DFT results

Q: What does PBE give for orthorhombic Cd4Zn4S6TeSe in Fmm2, orthorhombic?
A: The excess enthalpy over a mechanical mixture of Pmm2 Cd2Zn2S3Se and Pmm2 Cd2Zn2S3Te is 0.643 meV atom⁻¹.